First-principles data

Cd7Zn24AlPTe31 (Cm) | HSEsol | calculated Eg 2.01 eV
KYSiS₄ (P2₁, No. 4) | r²SCAN | shear modulus 16 GPa | Young's modulus E 41 GPa
Sr5Bi2S8 (C2/m) | HSE06+D3 | magnetization M 0.00 μB/atom
Nb3Ge2N2 (P-6m2) | r²SCAN | atomic volume 13.5 Å3/atom
hexagonal-diamond Ge (P6₃/mmc, No. 194), (101̄3) surface plane | r²SCAN | vacuum work function 4.54 eV [observed: Ge (diamond, Fd-3m): work function 5 eV]
LiInS₂ (R3̄m, No. 166) | r²SCAN+rVV10 | magnetization M 0.00 μB/atom
Ge₂ON₂ (Cmc2₁, No. 36) | r²SCAN+rVV10 | magnetization M 0.00 μB/atom
KGaH₃ (P2₁/c, No. 14) | DD-r²SCANH with spin-orbit coupling | calculated Eg 5.77 eV
ordered Sn₀.₁Ge₀.₉ (P2/c, No. 13) | r²SCAN+rVV10 | atomic volume 23.7 Å3/atom
ordered CaTe₀.₅Se₀.₅ (P6₃/mmc, No. 194) | r²SCAN+rVV10 | calculated minimum vertical gap between the valence and conduction bands 2.77 eV
ordered Ba₀.₁₂₅Ca₀.₈₇₅TeF₆ (I4mm, No. 107) | r²SCAN0 | ρ 3.04 g/cm³ | E_compound − E_competing phases 118 meV/atom
Li₂Si₂O₅ (Pbcm, No. 57) | r²SCAN | shear modulus 42 GPa | Young's modulus E 106 GPa [observed: Li2Si2O5 (amorphous): shear modulus 30 GPa, Young's modulus 81.1 GPa]
AgTaF₈ (P1̄, No. 2) | r²SCAN+rVV10 | K0 13 GPa
NdSm2Ta3O12 (C2/c) | r²SCAN (remark: 4f moments left out) | magnetization M 0.00 μB/atom
Ti16N17 (I4/m), (001) surface | r²SCAN+rVV10 | specific surface energy 1.76 J m-2
ZnBe₃Te₄ (P3m1, No. 156) | DD-RSH-CAM with spin-orbit coupling | calculated energy by which the lowest direct gap exceeds the band gap with the DD-RSH-CAM functional 0.43 eV
Mn₂O₃ (R3̄, No. 148) | r²SCAN+U | ρ 5.11 g/cm³ | E_compound − E_competing phases 29 meV/atom [observed: Mn2O3 (bixbyite, Tl2O3 type, Ia-3): density 5.032 g/cm³ (298 K, X-ray density)]
SrCdHf₂O₆ (R3̄, No. 148), (0001) surface plane, slab: large | the study of adsorption in HSE06+D4 (starting from r²SCAN's structures) | F* adsorption energy ΔE_ads (hybrid DFT, HSE06+D4) 2.26 eV
Zr₇C₃O₆ (P3̄1m, No. 162) | r²SCAN | atomic volume 13.5 Å3/atom
Ba₄AgMo₅O₂₀ (P1̄, No. 2) | r²SCAN+U | ρ 4.97 g/cm³ | E_compound − E_competing phases 32 meV/atom
BiSn₅Se₆ (P1̄, No. 2) | rev-vdW-DF2 | atomic volume 27.3 Å3/atom
ZnAl₂GeN₄ (Pmn2₁, No. 31), (010) surface plane | r²SCAN | specific surface energy 1.98 J m-2
layered hexagonal MgMoN₂, (0001) surface plane | r²SCAN | specific surface energy 2.73 J m-2
Rh3PdIn4 (I4/mmm), (101) surface | r²SCAN | specific surface energy 1.06 J m-2